{"compound": "SiHCl3 on the GaN(0001) surface with 3/4 ML OH and 1/4 ML H2O on the top Ga atoms", "system": "coverage 0.95 per nm², reacted: split into SiOH2Cl2 (with OH from the surface, unbound) and Cl (on Ga), 1 Si-Cl bond opened", "method": "r²SCAN+rVV10", "remark": "not checked against measurements; the slab has an unscreened polarization field; the surface is metastable, as it has a lower form; other products may be lower", "reactive adsorption energy from the gas (negative if exothermic) [eV]": -1.52}
{"compound": "EtSH adsorbed on bare amorphous Al2O3", "system": "coverage 0.90 per nm², reacted: split into C2H5S (on Al) and H (on O), 1 S-H bond opened", "method": "ωB97M-V//r²SCAN+rVV10", "remark": "not checked against measurements; one small patch, and a learned potential made the glass; other products may be lower", "reactive adsorption energy from the gas (negative if exothermic) [eV]": -1.78}
{"compound": "OH on Cl-functionalized α-cristobalite SiO2(101) (4.9 Cl per nm²)", "system": "coverage 0.61 per nm², reacted: its O on 1 Si, Cl came loose from the slab, and in the surface 1 Si-Cl bond opened", "method": "r²SCAN+rVV10", "remark": "not checked against measurements; other products may be lower", "reactive adsorption energy from the gas (negative if exothermic) [eV]": -1.31}